formula & space group & case & theory & remark & result \\
\hline
Zr2GeSiS2 & P-4m2 & -0.8% biaxial strain in the (001) plane & GGA-PBEsol & - & E(ε) − E(0) 2.112 meV per atom; average in-plane stress (tensile positive) -2.479 GPa \\
trigonal ZrTaNb$_{4}$N$_{6}$ & P3m1, trigonal & +1.5% biaxial strain in the (0001) plane & PET-MAD-S 1.6 (machine-learned potential) & - & E(ε) − E(0) 9.151 meV per atom; average in-plane stress (tensile positive) 8.868 GPa \\
tetragonal CaTl$_{2}$Si$_{2}$ & P4mm, tetragonal & +1% biaxial strain in the (110) plane & SevenNet-0 (machine-learned potential) & - & E(ε) − E(0) 1.013 meV per atom; average in-plane stress (tensile positive) 0.534 GPa \\
rhombohedral MgZnGe$_{2}$O$_{6}$ & R3, rhombohedral & -1.6% uniaxial strain along [11-20] & SevenNet-l3i5 (machine-learned potential) & - & E(ε) − E(0) 1.987 meV per atom; uniaxial stress (tension positive) -3.861 GPa \\
rhombohedral MgZn$_{3}$S$_{3}$Se & R3m, rhombohedral & +1% uniaxial strain along [1-100] & PET-OMAD-S (machine-learned potential) & - & E(ε) − E(0) 0.475 meV per atom; uniaxial stress (tension positive) 0.750 GPa \\
In$_{2}$Ga$_{4}$Se$_{3}$S$_{3}$ & - & nanosheet, +6% uniaxial strain along a shortest lattice vector, other dimensions held & MACE-MPA-0 (machine-learned potential) & - & E(ε) − E(0) 21.36 meV per atom; uniaxial membrane stress (negative in compression) 3.309 N/m \\
orthorhombic W$_{3}$MoSe$_{6}$Te$_{2}$ & Pmm2, orthorhombic & -1% uniaxial strain along [001] & PBE+D3(BJ) & - & E(ε) − E(0) 1.165 meV per atom; uniaxial stress (tension positive) -1.731 GPa \\
orthorhombic Sr$_{2}$HfTiO$_{6}$ & Pmm2, orthorhombic & +1.5% uniaxial strain along [100] & GGA-PBEsol & - & E(ε) − E(0) 2.400 meV per atom; uniaxial stress (tension positive) 4.158 GPa \\
LiRh3 & Imm2 & +1.6% biaxial strain in the (100) plane, other dimensions held & PET-MAD-S 1.6 (machine-learned potential) & - & E(ε) − E(0) 8.351 meV per atom; average in-plane stress (tensile positive) 6.025 GPa \\
trigonal Ta$_{2}$VC$_{3}$ & P$\bar{3}$m1, trigonal & -2.4% uniaxial strain along [0001] & MACE-MPA-0 (machine-learned potential) & - & E(ε) − E(0) 8.238 meV per atom; uniaxial stress (tension positive) -10.42 GPa \\
Ga4Se3S & P3m1 & -2.4% biaxial strain in the (0001) plane & PBE+D3(BJ) & - & E(ε) − E(0) 10.91 meV per atom; average in-plane stress (tensile positive) -3.074 GPa \\
trigonal Sn$_{3}$SiSe$_{8}$ & P$\bar{3}$m1, trigonal & -2.25% biaxial strain in the (0001) plane & PBE+D3(BJ) & - & E(ε) − E(0) 10.78 meV per atom; average in-plane stress (tensile positive) -3.212 GPa \\
trigonal Sc$_{2}$AlGaN$_{4}$ & P3m1, trigonal & -3.6% uniaxial strain along [1-100], other dimensions held & PET-OMat-S (machine-learned potential) & - & E(ε) − E(0) 13.34 meV per atom; uniaxial stress (tension positive) -9.262 GPa \\
cubic HfFeSe & F$\bar{4}$3m, cubic & -1.2% uniaxial strain along [111] & DFT-LDA & doubtful: it includes the strain energy of another functional's geometry & E(ε) − E(0) -0.421 meV per atom \\
cubic GaAl$_{3}$N$_{4}$ & P$\bar{4}$3m, cubic & -1% biaxial strain in the (001) plane & GGA-PBE & - & E(ε) − E(0) 1.936 meV per atom; average in-plane stress (tensile positive) -2.800 GPa \\
monoclinic Ag$_{2}$Ni$_{3}$Sn$_{2}$ & C2/m, monoclinic & +1.5% uniaxial strain along [010] & PET-OMat-S (machine-learned potential) & - & E(ε) − E(0) 0.731 meV per atom; uniaxial stress (tension positive) 0.969 GPa \\
trigonal LuInGa$_{2}$O$_{6}$ & P$\bar{3}$m1, trigonal & -3% biaxial strain in the (0001) plane & PET-OMat-S (machine-learned potential) & - & E(ε) − E(0) 18.64 meV per atom; average in-plane stress (tensile positive) -8.798 GPa \\
CoTiO$_{2}$Br$_{2}$ & - & nanosheet, -2% uniaxial strain in its plane, at right angles to a shortest lattice vector & SevenNet-l3i5 (machine-learned potential) & - & E(ε) − E(0) 3.293 meV per atom; uniaxial membrane stress (negative in compression) -2.421 N/m \\
tetragonal Mn$_{3}$PtO & P$\bar{4}$m2, tetragonal & -0.8% uniaxial strain along [110] & MACE-MPA-0 (machine-learned potential) & doubtful & E(ε) − E(0) 0.186 meV per atom; uniaxial stress (tension positive) -0.481 GPa \\
wurtzite cadmium(II) sulfide & - & -1.2% uniaxial strain along [0001] & Stillinger-Weber (force field) & - & E(ε) − E(0) 1.248 meV per atom; uniaxial stress (tension positive) -1.341 GPa \\
trigonal Bi$_{2}$Te & P$\bar{3}$m1, trigonal & +0.75% biaxial strain in the (0001) plane & GGA-PBE & - & E(ε) − E(0) 0.583 meV per atom; average in-plane stress (tensile positive) 0.266 GPa \\
hexagonal BaVSe$_{3}$ & - & +3% biaxial strain in the (0001) plane & MACE-MPA-0 (machine-learned potential) & - & E(ε) − E(0) 10.11 meV per atom; average in-plane stress (tensile positive) 2.067 GPa \\
rhombohedral HgIn & R$\bar{3}$m, rhombohedral & +2.4% biaxial strain in the (0001) plane, other dimensions held & r2SCAN meta-GGA & doubtful: the k-mesh, or the interpolation on it, may be too coarse & E(ε) − E(0) 5.658 meV per atom; average in-plane stress (tensile positive) 1.344 GPa \\
monoclinic lithium metavanadate & - & -1.5% uniaxial strain along [001] & GGA-PBEsol & - & E(ε) − E(0) 0.727 meV per atom; uniaxial stress (tension positive) -1.222 GPa \\